{"compound": "orthorhombic Sr3Au4Bi4", "space_group": "Immm", "method": "r2SCAN+rVV10", "cell volume per atom [Å³/atom]": 29.0}